Zr3Si3N8 (R3), Ge substituting for N (next to 3 Zr), 1 in 16 by r2SCAN -> substitution energy E_sub 7.01 eV
Ta5B2P (Fmmm), Hf on the Ta site (Hf_Ta) (4-fold site), 1 in 20 by r2SCAN -> substitution energy E_sub 0.66 eV
magnesium mercury oxide (MgHgO2) (R-3m), In on the Mg site (In_Mg), 1 in 13 by LDA (remark: doubtful: it includes the strain energy of another functional's geometry) -> substitution energy E_sub 2.56 eV
Cu3AsSe4 (P-43m), P on the Se site (P_Se), 1 in 16 by r2SCAN+D3(BJ)-ATM (remark: doubtful: it includes the strain energy of another functional's geometry) -> substitution energy E_sub 0.57 eV
NaAg2PS4 (I-42m), As on the P site (As_P), 1 in 4 by rVV10 -> substitution energy E_sub 0.94 eV
ZrSbSe (C2/m), Pb on the Sb site (Pb_Sb), 1 in 10 by PET-OMat-S (machine-learned potential) -> substitution energy E_sub 0.81 eV
CdAt3 (C2), Te substituting for At (site 1 of 4), 1 in 24 by r2SCAN+rVV10 (remark: doubtful: it includes the strain energy of another functional's geometry) -> substitution energy E_sub 1.37 eV
CdI2-type HfTe2, Mg on the Hf site (Mg_Hf), 1 in 9 by rVV10 -> substitution energy E_sub 1.22 eV
strontium iridium oxide (Sr4IrO6) (R-3c), vanadium on the Ir site, 1 in 4 by r2SCAN+rVV10 (remark: doubtful: it includes the strain energy of another functional's geometry) -> substitution energy E_sub -5.49 eV
Sr2VPO7 (Cm), La on the Sr site (La_Sr), 1 in 6 by optB88-vdW (remark: doubtful: it includes the strain energy of another functional's geometry) -> substitution energy E_sub 0.06 eV
magnesium palladium nickel oxide (MgPdNiO4) (Imma), Pt on the Pd site (Pt_Pd), 1 in 4 by BLYP (remark: doubtful: it includes the strain energy of another functional's geometry) -> substitution energy E_sub -0.41 eV
Zr2Sn (P63/mmc), Hf substituting for Zr (11-fold site), 1 in 24 by BEEF-vdW -> substitution energy E_sub 0.29 eV